Calculated properties

- thermal ALD of ruthenium films on Ru(10-15) from the diene complex Ru(dmbd)(CO)3 with HCOOH as the second reactant, doses: 10 Pa for 2 s then 100 Pa for 10 s, with 5 s purges, dmbd: 2,3-dimethylbutadiene: a mean-field microkinetic model on optB88-vdW//rev-vdW-DF2 (worse than guessing on published processes) (remark: this model missed its lab check; every site acts as a step edge in the model; the model has no sink for the precursor's carbon, so any that stays limits growth; self-limited growth) net GPC (Ru, 200 °C) 0.42 atoms/nm², net GPC (Ru, 300 °C) 11 atoms/nm², net GPC (Ru, 400 °C) 7.6 atoms/nm²